DFT results

MnNi2InN (P-3m1) by r²SCAN → net magnetic moment 0.00 μB per atom
MgZnBe₂Te₄ (No. 7) by r²SCAN+rVV10 → net magnetic moment 0.00 μB per atom